Within optB88-vdW//rev-vdW-DF2, the reaction SiCl(CH3)3* → SiCl(CH3)2* + CH3* on Mo(110) (remark: the same calculation in rev-vdW-DF2 missed its lab check; the path may rise further; only an estimate, as no saddle converged; a reactant or product has no intact minimum; further bonds break past the saddle) is found to have an activation barrier relative to the adsorbed reactant of 0.48 eV and a saddle-point energy with respect to the gaseous reactant of -0.28 eV.
Within optB88-vdW//rev-vdW-DF2, the reaction AlHF* → AlH* + F* on Al-terminated γ-TiAl(110) (remark: the same calculation in rev-vdW-DF2 missed its lab check) is found to have an activation barrier relative to the adsorbed reactant of 0.48 eV.